Calculated properties

AuIn2 (Fm-3m), +0.5% biaxial strain in the (110) plane; r²SCAN; lowest ω$_{opt}$(Γ) (< 0 if imaginary) 112.1 cm⁻¹